Computed values

Si3GeC4 in Cm, ordered, space group Cm, 33% unlike pairs
functional: GFN1-xTB (tight binding)
energy measured from that of the Cm ordering with an unlike-pair fraction of 42%: 3.220 meV atom⁻¹

Cs2InBiBr6 in Fm-3m, +2% isotropic strain within the (001) plane
functional: GW (G0W0@r²SCAN)
calculated lowest direct band-gap energy E_dir: 2.161 eV

ScTi4Al5 in P4/mmm, using the ScTi4In5 cell parameters
functional: MS0
DOS within ~0.2 eV of EF: 0.643 states/eV per atom
spin polarisation near the Fermi level: -1.32 %
maximum site-projected spin moment: 0.891 Bohr magnetons

In3AlSbP2As in Ima2, +2% biaxial strain in the (001) plane, other dimensions held
functional: DFT-PBEsol
E_strained − E_unstrained: 8.314 meV atom⁻¹
average in-plane normal stress (+ tensile, − compressive): 2.394 GPa

Ti7Co in Im-3m
functional: PET-OMat-S (machine-learned potential)
lowest q = 0 optical phonon frequency ν_opt (minus sign if imaginary): -142.5 cm-1

MgHg5S2Te4 in P3m1, +1.2% isotropic strain within the (0001) plane
functional: TM
volume per atom: 31.7 Å^3/atom

RbTlZn2Bi2 in P-3m1
functional: DFT-PBEsol
enthalpy of formation: -0.07 eV atom⁻¹

MnCo2Pt5Ni2 in P2/m
functional: DFT-r2SCAN
lowest q = 0 optical phonon frequency ν_opt (minus sign if imaginary): -93.32 cm-1